Calculated properties

rVV10 predicts that Nb1 S8 Sn1 Zr2 (P2/m) has a lowest ω_opt(Γ) (< 0 if imaginary) of 43.58 cm^-1.
SevenNet-l3i5 (machine-learned potential) predicts that Hf1 Zr1 (P6̄m2) ((0001) in-plane biaxial strain of +1%) has a lowest ω_opt(Γ) (< 0 if imaginary) of 68.28 cm^-1.
MACE-MPA-0 (machine-learned potential) gives Zn2InAl3O8 (Cm) a lowest ω_opt(Γ) (< 0 if imaginary) of 96.93 cm^-1.
PET-OMat-S (machine-learned potential) gives C2 Fe3 Ga1 (P6₃/mmc) a lowest ω_opt(Γ) (< 0 if imaginary) of 53.04 cm^-1.
PBEsol predicts that Pd2Sn3 (P63/mmc) has a lowest ω_opt(Γ) (< 0 if imaginary) of 43.73 cm^-1.
SevenNet-l3i5 (machine-learned potential) gives Al4 As1 In1 P4 (Imm2) a lowest ω_opt(Γ) (< 0 if imaginary) of 63.76 cm^-1.
r2SCAN+D3(BJ) gives C30H32N2O2 (P-1) (at 1 GPa) a lowest ω_opt(Γ) (< 0 if imaginary) of 45.80 cm^-1.
rev-vdW-DF2 predicts that Mo2 S5 Sn1 Te1 (P3m1) has a lowest ω_opt(Γ) (< 0 if imaginary) of 17.49 cm^-1.
PET-MAD-S 1.6+D3(BJ) (machine-learned potential) predicts that Ga2 S1 Te1 (R3m) has a lowest ω_opt(Γ) (< 0 if imaginary) of 60.79 cm^-1.
optB88-vdW predicts that Au1 F6 I1 (Immm) has a lowest ω_opt(Γ) (< 0 if imaginary) of -56.05 cm^-1.
PET-MAD-S 1.6 (machine-learned potential) gives Cs1 H1 Si1 (P2₁/m) a lowest ω_opt(Γ) (< 0 if imaginary) of 48.40 cm^-1.
PET-OMAD-S (machine-learned potential) gives SnGe3Si6 (I-4m2) a lowest ω_opt(Γ) (< 0 if imaginary) of 57.97 cm^-1.
SevenNet-0 (machine-learned potential) predicts that ZrTiPd2 (P4/mmm) has a lowest ω_opt(Γ) (< 0 if imaginary) of -56.36 cm^-1.
PBEsol predicts that α-lithium nitride (+2% biaxial strain parallel to (0001), zero out-of-plane strain) (remark: doubtful: two programs disagree under PBEsol) has a lowest ω_opt(Γ) (< 0 if imaginary) of -36.61 cm^-1.
PBEsol predicts that CoNi5Si6 (Pmm2) has a lowest ω_opt(Γ) (< 0 if imaginary) of 97.08 cm^-1.
PET-OMat-S (machine-learned potential) predicts that C3 Ga2 Ta5 (R3̄m) has a lowest ω_opt(Γ) (< 0 if imaginary) of 52.31 cm^-1.